## GaIn3As3Sb strained by −2%
golden rule with model ε(q) on k·p from HSE with spin-orbit coupling, exact exchange interpolated by composition results
log10 of the direct eeh Auger coefficient: -26.46 cm⁶/s
log₁₀ of the direct h-h-e Auger–Meitner coefficient Cp: -26.16 cm⁶/s

## GaIn3As4 strained by −1%
VASP (mBJ) results
log10 of the direct eeh Auger coefficient: -28.50 cm⁶/s
height of the lowest side valley (X or L): 0.544 eV

## GaInSb2 strained by −2%
golden rule with model ε(q) on k·p from HSE with spin-orbit coupling, exact exchange interpolated by composition results
log10 of the direct eeh Auger coefficient: -27.32 cm⁶/s

## AlGaIn2Sb4 system under study
VASP (mBJ) results
log10 of the direct eeh Auger coefficient: -29.48 cm⁶/s
log₁₀ of the direct h-h-e Auger–Meitner coefficient Cp: -29.26 cm⁶/s
height of the lowest side valley (X or L): -0.00209 eV

## In2AsP strained by −2%
golden rule with model ε(q) on k·p from HSE with spin-orbit coupling, exact exchange interpolated by composition results
log10 of the direct eeh Auger coefficient: -30.04 cm⁶/s

## GaSb strained by +1.3%
VASP (HSE06, coarse mesh) results
log10 of the direct eeh Auger coefficient: -28.67 cm⁶/s
height of the lowest side valley (X or L): 0.258 eV

## Ga3InAs4 strained by −1.5%
VASP (mBJ) results
log10 of the direct eeh Auger coefficient: -28.87 cm⁶/s
log₁₀ of the direct h-h-e Auger–Meitner coefficient Cp: -29.12 cm⁶/s
height of the lowest side valley (X or L): 0.349 eV

## In4As3P strained by +0.4%
golden rule with model ε(q) on k·p from HSE with spin-orbit coupling, exact exchange interpolated by composition results
log10 of the direct eeh Auger coefficient: -28.09 cm⁶/s
log₁₀ of the direct h-h-e Auger–Meitner coefficient Cp: -27.64 cm⁶/s

## In4As3Sb strained by −2%
VASP (mBJ) results
log10 of the direct eeh Auger coefficient: -25.78 cm⁶/s
log₁₀ of the direct h-h-e Auger–Meitner coefficient Cp: -25.91 cm⁶/s
height of the lowest side valley (X or L): 0.783 eV

## GaInAs2 system under study
VASP (mBJ) results
log10 of the direct eeh Auger coefficient: -29.43 cm⁶/s
log₁₀ of the direct h-h-e Auger–Meitner coefficient Cp: -28.10 cm⁶/s
height of the lowest side valley (X or L): 0.524 eV

## Ga4AsSb3 at +1.8% strain
VASP (mBJ) results
log10 of the direct eeh Auger coefficient: -27.99 cm⁶/s
height of the lowest side valley (X or L): -0.144 eV

## InAs strained by +2%
VASP (HSE06, coarse mesh) results
log10 of the direct eeh Auger coefficient: -25.91 cm⁶/s
log₁₀ of the direct h-h-e Auger–Meitner coefficient Cp: -25.94 cm⁶/s
height of the lowest side valley (X or L): 1.20 eV